First-principles data

[HSE03] ZrPd2Sb in P63/mmc: N(E) within ~0.2 eV of E_F = 0.498 states/eV per atom